Computed values

Within DFT (r2SCAN), Er incorporated on the W sublattice (Er_W) in tungstic oxide (#14) (remark: this charge state isn't settled) is found to have a Bader charge of the Er atom (defect charge +1) of 2.28 e, a Bader charge of the Er atom (defect charge 0) of 2.25 e and a Bader charge of the Er atom (defect charge -3) of 2.26 e.

An interstitial Cl atom (Clᵢ) in hafnium diboride (#191) (another low site, Cl next to 1 B and 3 Hf, 1.28 Å from the nearest ideal B site) was studied in PBEsol on rescaled r2SCAN geometries (remark: not checked against measurements), where its relative energy (above r2SCAN's most stable site, which has Cl next to 2 B; without zero-point energy) equals 0.11 eV.

A Ga atom (neighbours O at 1.84, 1.89, 1.89, 1.93 and 2.23 Å; nearest metal Ga at 2.86 Å; 3.77 Å from the defect) at an O vacancy (charge +2; the missing O was bonded to 3 Ga; nearest metals Ga at 2.1 Å, Ga at 2.6 Å, Ga at 2.7 Å, Ga at 2.9 Å and Ga at 3.8 Å) in amorphous Ga-Zn-O with Ga:Zn = 5:1 was studied in LAK on r2SCAN geometries (remark: such values missed their lab check; a learned potential made the glass; includes a lasting rearrangement of the glass), where its quadrupole coupling C_Q of ⁷¹Ga equals -14.9 MHz and its field-gradient asymmetry η equals 0.70.

Within DLPNO-CCSD(T)/CBS//B3LYP-D4 plus ωB97M-V/SMD solvation, the cleavage of the Si–Si bond in the Si cluster model SiF₃-SiH(SiH₃)₂ by aqueous F⁻ (3 further explicit waters, etchant at 1 mol/L, an alternative to the lowest path found, associative path) (remark: this method missed its lab check; rough, as a constrained structure stands in for a saddle) is found to have a Gibbs energy barrier at 25 °C (largest rise from the reactants or any minimum reached first) of 67.6 kJ/mol.

An O atom (neighbours Ga at 1.84 Å (which has 4 O), Ga at 2.08 Å (5 O), In at 2.18 Å (6 O)) in amorphous indium gallium zinc oxide with an atomic ratio of In:Ga:Zn = 1:3:2 (defect-free, quenched sample 6, 1 eV broadening, energy scale calibrated to ZnO's measured peak) was studied in r2SCAN with a full core hole (remark: such values missed their lab check; a learned potential made the glass), where its onset of the O K-edge absorption (where the cross-section reaches 0.25 Mb) equals 532.16 eV, its centroid of the O K-edge absorption (over 528 to 548 eV) equals 538.22 eV, its peak energy of the O K-edge absorption (1st of 2 peaks) equals 534.2 eV and its peak energy of the O K-edge absorption (2nd of 2 peaks) equals 537.9 eV.

Within DFT (r2SCAN), an In atom (bonded to 5 O; 2.68 Å from the defect) at two interstitial H from a split H2 (charge 0; as one H on metal and a hydroxyl; the metals nearest to either H are Zn at 1.7 Å, Zn at 1.8 Å, Ga at 2.3 Å, Zn at 2.5 Å and In at 2.7 Å) in amorphous In-Ga-Zn oxide (In:Ga:Zn = 1:3:6) (remark: not checked against measurements; a learned potential made the glass; with the core hole its sign may differ) is found to have an initial-state In 1s binding-energy shift (relative to its element's mean in the defect-free film) of -0.10 eV and an initial-state In 1s binding-energy shift (relative to the same atom without the defect) of 0.34 eV.

N incorporated on the O sublattice (N_O) in ordered Hf₀.₅Zr₀.₅O₂ (#7) (on the O site with 1 Hf + 2 Zr neighbours at a mean 2.11 Å, net spin 0 μB at charge +3 and 1 μB at charge +2, in a metastable form at charge +2) was studied in HISS (remark: it has rearranged away from the named sites; a lower electronic state was found; the carrier changes its orbital on the way; one vibration describes it poorly; from an extrapolated curve; such barriers missed their lab check, and real ones can be far lower), where its classical capture barrier from the configuration-coordinate curves (electron capture at charge +3) equals 0.01 eV.

The H-C pair (Hᵢ–C_N) in boron nitride (#216) (charge 0, Cs symmetry, local vibrational mode: the 2nd highest of 2, a bend or wag of H across its bond to C) was studied in DFT (r2SCAN), where its harmonic wavenumber equals 1765 cm-1, its harmonic wavenumber (D in place of the defect's H) equals 1384 cm-1 and its harmonic wavenumber (¹³C in place of ¹²C at the defect's C) equals 1763 cm-1.